1. amorphous InGaZnO4 with 6.9 OH groups/nm², C atom (in C4H12N2Zr; bonded to 3 H and N; one of 4 alike) of the adsorbed product of the step O-H* + O-Zr(NMe2)3* → (O)2Zr(NMe2)2* + HNMe2 (earlier: Zr(NMe2)4 binds at O-H and loses NMe2 as HNMe2), 0.86 nm⁻² coverage: PBEsol ΔSCF on r2SCAN+rVV10 geometries (remark: its lab check passed, but had no case like this; one small patch, and a learned potential made the glass; the surface is metastable, as it has a lower form; the product may have lower forms) C 1s BE (vs. E_vac of the adsorbate-free surface, one-point calibration to experiment) 290.01 eV
2. holmium-doped tetragonal Hf0.5Zr0.5O2 (space group P42/nmc) with Ho on 6.25% of its cation sites and compensating vacancies on 1.56% of its O sites, fully relaxed, single Hf15Zr15Ho2O63 SQS: HSE06 on r2SCAN+rVV10 geometries (remark: not checked against measurements; 4f levels left out) highest occupied level relative to that of the polar Pca2_1 phase, aligned at the anions -0.10 eV, ΔE_CBM vs polar Pca21 phase (anion alignment) 0.81 eV
3. monoclinic ZrO2 (P2_1/c, #14), complex of a chlorine dopant on an oxygen site and fluorine in an interstitial position (Cl(O)–F(i)), charge -1, spin 1/2, on the O site with 3 Zr at a mean 2.09 Å, about C1 symmetry, nucleus: Zr with 7 O at 2.04 to 2.35 Å and 1 Cl at 3.26 Å, 4.01 Å from the atom with the most spin: hybrid DFT (HSE06) (remark: hardly checked against measurements for such a metal; much of the isotropic part may be the PAW potential's error; the isotropic part is numerically unsure by about 3 MHz; the orbital term is left out, and may be large; the isotropic part lacks core polarization) zirconium-91 principal hyperfine coupling (smallest in magnitude) 1.66 MHz, A(⁹¹Zr) principal value (middle in magnitude) 2.96 MHz, zirconium-91 principal hyperfine coupling (largest in magnitude) 4.84 MHz
4. slab model of the tetragonal HfO2 (112) surface (P42/nmc, free-standing, 8 cation layers), indices referred to a 3.6 × 3.6 × 5.2 Å cell, 1 × (2 N substituting for 3 O) per 36 Å² surface cell on each side: HSE06 on r2SCAN+rVV10 geometries (remark: not checked against measurements; it may have no barrier to the lower form; only metastable; the k-mesh can miss a band edge) ionisation energy I (mean of top and bottom faces) 6.00 eV, average electron affinity (EA) of the top and bottom surfaces 1.38 eV